Calculated properties

According to DFT (LDA), Y/V co-substituted Pca2₁ ZrO2 (Y on 6.25% of cation sites, V on 6.25% of cation sites) (σ = 0, Zr28Y2V2O64 SQS (one configuration), monodomain, direction 1 = longest axis, direction 3 = +P defined from the fluorite structure) (remark: not checked against measurements; uncertain, as one strain is very soft) has a piezoelectric strain coefficient d31 of -1.3 pm/V, a piezoelectric strain coefficient d32 of -4.5 pm/V, a piezoelectric strain coefficient d15 of 4.6 pm/V and a piezoelectric strain coefficient d24 of 12.9 pm/V.